Calculations on wurtzite AlN with Mg on 8.33% of the cation sites and Ti on 8.33% of the cation sites ((0001) film at -2% biaxial strain, one quasi-random Al40Mg4Ti4N48 cell) with r²SCAN+rVV10 yield a calculated density of 3.394 g/cm³, an effective polar phonon frequency (⊥ c) of 678 1/cm and an effective polar phonon frequency along c of 600 1/cm.
With LAK on r²SCAN geometries, we obtain for a Zn atom (bonded to 4 O; to 5 O without the defect; 2.50 Å from the defect) at interstitial H (charge +1; as a hydroxyl; nearest metals Ga at 2.4 Å, Zn at 2.5 Å, In at 2.5 Å, Zn at 2.7 Å and In at 2.7 Å) in a-In–Ga–Zn–O with cation ratio In:Ga:Zn = 4:2:3 (remark: such values missed their lab check; a learned potential made the glass) a zinc-67 quadrupolar coupling C_Q of 18.2 MHz.
With rev-vdW-DF2, we obtain for CH/Ir(111) with 7.8 CH nm⁻² preadsorbed (1.03 nm² cell) a net adsorbate charge (Bader partitioning of the electron density) of -0.29 e, an adsorbate-induced work function change of -0.16 eV and a highest harmonic vibrational frequency of the adsorbate of 3009 1/cm.
Calculations on the adsorbed product of the step (O)2Hf(C5H5)(NMe2)* + H2O → (O)2Hf(C5H5)(OH)* + HNMe2 (earlier: HfCp(NMe2)3 binds at O-H and loses NMe2 as HNMe2, then the grafted group loses NMe2 as HNMe2 to another O-H) on hydroxylated monoclinic HfO2(-111), with 2.3 terminal OH and 2.3 bridging OH per nm² (coverage 0.76 per nm²) with r²SCAN on r²SCAN+rVV10 geometries (remark: the product may have lower forms) yield an adsorbate-induced vacuum level shift relative to the adsorbate-free surface of -0.24 eV.
Calculations on a pair of neutral F and Se atoms in vacuum (lowest electronic state found, the interaction energy over the bare nuclei's repulsion) with scalar-relativistic r²SCAN (remark: not checked against measurements) yield a screening function χ at an internuclear separation of 1 Å of 0.00880, a screening function χ at an internuclear separation of 1.1 Å of 0.00502, a screening function χ at an internuclear separation of 1.2 Å of 0.00254, a screening function χ at an internuclear separation of 1.3 Å of 0.000924, a screening function χ at an internuclear separation of 1.4 Å of -0.000114 and a screening function χ at an internuclear separation of 1.5 Å of -0.000764.
With transition-state theory on r²SCAN+rVV10, we obtain for the reaction Si-O + NH3 → Si-NH2 + H-O of one molecule with one Si-O bond in organosilicate glass (SiCOH) with two methyl groups to three Si (modelled as Si27C18O45H54) (at one 1.61 Å bond picked as typical, with the attacked Si bonded to 4 O, and the leaving O to 2 Si at an angle of 139° to the bond) (remark: not checked against measurements; the glass is a bond-switching model; may be several orders of magnitude too high; no tunnelling or back reaction) a decadic logarithm of the rate coefficient in s⁻¹ for a molecule in the site neighbouring the bond at 25 °C of -20.0 and a decadic logarithm of the rate in s⁻¹, normalised per bond, with the dissolved molecules in equilibrium with 1 bar of gas at 25 °C of -23.6.
With rev-vdW-DF2//r²SCAN+rVV10, we obtain for hydroxyl-terminated monoclinic ZrO₂(1̄11) with 4.5 bridging OH/nm², loaded with 6.0 HCl/nm² (1.33 nm² cell) (remark: a rebuilt layer, which a real surface needn't reach) a vacuum level shift relative to the unmodified surface, referenced to the electrostatic potential deep in the slab of 1.54 eV.
With HSE06, we obtain for a Si atom (bonded to 4 O at 1.59 to 1.76 Å; 1.8 Å from the defect's centre; 4.3 Å into the amorphous SiO2 from the interface at the Ga face (0001) of GaN) at an O vacancy (charge +2; 4.4 Å into the amorphous SiO2 from the interface at the Ga face (0001) of GaN) in a stack of slab of GaN with SiO₂-covered polar faces (remark: one small model of the interface; includes a wider rearrangement of the stack; atoms move off their sites; the defect has rebonded away from its first site) an IAO partial charge on Si in the ground state of 1.85 e.